low-density amorphous InGaZnO$_{4}$ (5.24 g/cm³), O atom (bonded to 3 In; 2.70 Å from the defect) at an O vacancy holding one H (charge +1; as H on metal; the missing O was bonded to 2 In and 1 Ga; nearest metals In at 2.0 Å, Ga at 2.0 Å, In at 2.1 Å, Ga at 3.0 Å and In at 3.5 Å) | r2SCAN (remark: such values missed their lab check; a learned potential made the glass) | ¹⁷O NMR quadrupolar coupling parameter C_Q 5.93 MHz | quadrupolar asymmetry parameter η$_{Q}$ 0.48